Computed values

Ba2Cu3Se2O2 in I4/mmm, (100) surface, 8.0 Å film | r²SCAN | surface formation energy 0.7 J/m²
Ca2Pd6Sb(100) surface in C2/m, monoclinic, d_slab = 19.0 Å | PBEsol | surface formation energy 1.2 J/m²
BeZn2Te3 in Imm2, (100) surface, 10.4 Å film | PBEsol+D3 (remark: doubtful: it includes the strain energy of another functional's geometry) | surface formation energy 0.6 J/m²
CuNi3Y2(10-10) surface in P63/mmc, hexagonal, d_slab = 8.8 Å | PET-OMat-S (machine-learned potential) | surface formation energy 1.2 J/m²
Ca2Ni2Zn(100) surface in Immm, orthorhombic, d_slab = 4.1 Å | r²SCAN | surface formation energy 0.9 J/m²
F6SrVZn(11-20) surface in P312, trigonal, d_slab = 10.8 Å | HISS (remark: doubtful: it includes the strain energy of another functional's geometry) | surface formation energy 0.6 J/m²
Ir6Al2B in Fm-3m, (111) surface, 4.5 Å film | r²SCAN+rVV10 | surface formation energy 2.8 J/m²
Co2GeSn(001) surface in P21/c, monoclinic, d_slab = 10.7 Å | HSE06 (remark: doubtful: it includes the strain energy of another functional's geometry) | surface formation energy 0.7 J/m²
Au4BaSr(100) surface in Immm, orthorhombic, d_slab = 4.7 Å | r²SCAN+SOC (remark: doubtful: it includes the strain energy of another functional's geometry) | surface formation energy 0.7 J/m²
Co4Ni3Ru(110) surface in Pmm2, orthorhombic, d_slab = 6.1 Å | HSE06 (remark: doubtful: it includes the strain energy of another functional's geometry) | surface formation energy 1.7 J/m²
Pb3Se2Sn2Te3(11-20) surface in R3m, rhombohedral, d_slab = 6.6 Å | PBEsol | surface formation energy 0.5 J/m²
InPd4Sc2Zn(10-10) surface in R-3m, rhombohedral, d_slab = 3.9 Å | HSE06 (remark: doubtful: it includes the strain energy of another functional's geometry) | surface formation energy 1.4 J/m²